DFT results

Within r2SCAN+rVV10, an adsorbed nickel cluster of 4 atoms on clean TiN(100) (unreacted with the surface) (remark: this method missed its lab check) is found to have an energy of the heaped or upright form less the flat-lying form of 0.19 eV.